With DFT (LDA), we obtain for PbSiPAs (space group R3m) an atomic volume of 27 Å³ per atom.
With WC, we obtain for ZrTaSi2 (space group P21/m) an electronic density of states near the Fermi level (within about 0.2 eV) of 0.461 states/eV per atom.
With DFT-PBEsol, we obtain for an atomically thin sheet of SbGaSe₂Te (-0.5% biaxial strain in its plane) (remark: doubtful: the gap is so narrow that the bands may be crossed or inverted) a calculated smallest direct gap of 0.998 eV.
With DFT (LDA), we obtain for lead selenide (PbSe) (space group Cmcm) (remark: doubtful) a hole effective mass mh* harmonically averaged over directions of 0.155 m_e. Experimentally, PbSe (Fm-3m) has a hole mass of 0.34 m_e (weighted average).